DFT results

| Formula | Case | Theory | Remark | φBn at the interface where P points from the electrode into the film [eV] | Electron Schottky barrier height with polarization pointing toward the interface [eV] | p-type Schottky barrier with polarisation pointing away from the interface [eV] | Φp (P pointing toward the interface) [eV] |
|---|---|---|---|---|---|---|---|
| shorted metal-ferroelectric-metal structure of Pca2_1 Hf0.5Zr0.5O2(111) with Ru(0001) as top and bottom electrodes | 6 cation planes thick, ordered alloy, hcp Ru strained to fit the film, abrupt single-domain model, polarization counted from cubic fluorite, with Zr in place of all the outermost cations at its top interface, polarized toward the top interface | PBEsol on r²SCAN+rVV10 geometries | the same calculation in HSE06 missed its lab check | 1.56 | 1.82 | 2.45 | 2.19 |